First-principles data

Q: What does WC give for the (001) surface of β-SbO2 [C2/c] (6.5 Å film)?
A: The workfunction is 4.98 eV.

Q: What does GGA-PBE give for the (11-20) facet of PdAu [R-3m, No. 166] (5.7 Å thick)?
A: The E_surf is 1.30 J/m².

Q: What does LDA give for a 2D form of MnBiSbTe4 [R3m, No. 160] (2-layer stack)?
A: The energy of cleavage is 0.27 J/m².

Q: What does r²SCAN give for the (100) facet of D022 NbPd3 [I4/mmm, No. 139] (3.9 Å thick)?
A: The density of states N(E) averaged over approximately E_F ± 0.2 eV is 1.119 states/eV per atom.